DFT results

We ran DFT-r2SCAN on Zr₄SnC₂P (space group No. 187) and found that its interband ε2 (0.5 eV) is 32, its interband ε2 (0.75 eV) is 33, its interband ε2 (1 eV) is 23, its interband ε2 (1.25 eV) is 26, its interband ε2 (1.5 eV) is 29 and its interband ε2 (2 eV) is 19.
We ran DFT-r2SCAN on SrCa₃Ir (space group No. 12) and found that its interband ε2 (0.5 eV) is 41, its interband ε2 (0.75 eV) is 42, its interband ε2 (1 eV) is 38, its interband ε2 (1.25 eV) is 21, its interband ε2 (1.5 eV) is 12 and its interband ε2 (2 eV) is 7.3.
We ran DFT-r2SCAN on Co₃NiPt₄ (space group No. 139) and found that its interband ε2 (0.5 eV) is 55, its interband ε2 (0.75 eV) is 40, its interband ε2 (1 eV) is 33, its interband ε2 (1.25 eV) is 31, its interband ε2 (1.5 eV) is 32 and its interband ε2 (2 eV) is 31.
When PtSi₂ (space group No. 58) is calculated with DFT-r2SCAN, the interband ε2 (0.5 eV) is 27, the interband ε2 (0.75 eV) is 23, the interband ε2 (1 eV) is 17, the interband ε2 (1.25 eV) is 11, the interband ε2 (1.5 eV) is 6.8 and the interband ε2 (2 eV) is 7.1.
We ran DFT-r2SCAN on Er₅Ge₃C (space group No. 193) and found that its interband ε2 (0.5 eV) is 23, its interband ε2 (0.75 eV) is 16, its interband ε2 (1 eV) is 22, its interband ε2 (1.25 eV) is 28, its interband ε2 (1.5 eV) is 18 and its interband ε2 (2 eV) is 13.
We ran DFT-r2SCAN on La2IrSi (space group P21/m) and found that its interband ε2 (3 eV) is 14 and its interband ε2 (5 eV) is 8.6.
When Fe₃SnGe₂ (space group No. 191) is calculated with DFT-r2SCAN, the interband ε2 (3 eV) is 14 and the interband ε2 (5 eV) is 12.
We ran DFT-r2SCAN on Ti10Ge3As3 (space group P-62m) and found that its interband ε2 (3 eV) is 11 and its interband ε2 (5 eV) is 11.
When MgRuPtAl (space group No. 216) is calculated with DFT-r2SCAN, the interband ε2 (0.5 eV) is 28, the interband ε2 (0.75 eV) is 15, the interband ε2 (1 eV) is 11, the interband ε2 (1.25 eV) is 9.9, the interband ε2 (1.5 eV) is 13 and the interband ε2 (2 eV) is 17.
When ZrAg₂ (space group No. 191) is calculated with DFT-r2SCAN, the interband ε2 (3 eV) is 9.1 and the interband ε2 (5 eV) is 7.9.
We ran DFT-r2SCAN on Sr2Au4ZnGe3 (space group P-4m2) and found that its interband ε2 (3 eV) is 8.8 and its interband ε2 (5 eV) is 6.5.
We ran DFT-r2SCAN on Pd₄Cu₃Si (space group No. 139) and found that its interband ε2 (0.5 eV) is 65, its interband ε2 (0.75 eV) is 42, its interband ε2 (1 eV) is 29, its interband ε2 (1.25 eV) is 22, its interband ε2 (1.5 eV) is 23 and its interband ε2 (2 eV) is 16.
We ran DFT-r2SCAN on LaAu₃In (space group No. 63) and found that its interband ε2 (0.5 eV) is 112, its interband ε2 (0.75 eV) is 50, its interband ε2 (1 eV) is 33, its interband ε2 (1.25 eV) is 26, its interband ε2 (1.5 eV) is 23 and its interband ε2 (2 eV) is 14.
When BaCu₂S₃ (space group No. 71) is calculated with DFT-r2SCAN, the interband ε2 (0.5 eV) is 21, the interband ε2 (0.75 eV) is 10, the interband ε2 (1 eV) is 7.3, the interband ε2 (1.25 eV) is 4.3, the interband ε2 (1.5 eV) is 3.7 and the interband ε2 (2 eV) is 3.2.
We ran DFT-r2SCAN on Zr₂MnAg (space group No. 123) and found that its interband ε2 (3 eV) is 12 and its interband ε2 (5 eV) is 6.5.
When Nb₃AuZn (space group No. 198) is calculated with DFT-r2SCAN, the interband ε2 (3 eV) is 19 and the interband ε2 (5 eV) is 7.9.